Simulation summary

[rVV10] CS₂ in Pna2₁, at 1.5 GPa: enthalpy relative to the Pnma phase = 6.07 meV/atom